First-principles data

Task: estimate the rVV10 result for neutral interstitial selenium in Hf1 Se8 Ta1 Ti2 (Cm) (36-atom cell).
Answer: DOS within ~0.4 eV of E$_F$ 0.412 states/eV per atom

Q: What does r2SCAN+rVV10 give for a tungsten-for-scandium substitution (12-fold site) in O1 Sc4 (Pm-3m) (1 in 32)?
A: The DOS within ~0.4 eV of E$_F$ is 1.277 states/eV per atom.

Task: estimate the r2SCAN result for a tantalum-for-zirconium substitution in P2 Sc1 Zr1 (R-3m) (1 in 7).
Answer: DOS within ~0.4 eV of E$_F$ 0.367 states/eV per atom

Q: What does HSE06 give for Fe substituting for Co (site 2 of 2) in Co6Hf2ZrSi6 (C2/m) (1 in 12)?
A: The DOS within ~0.4 eV of E$_F$ is 0.285 states/eV per atom.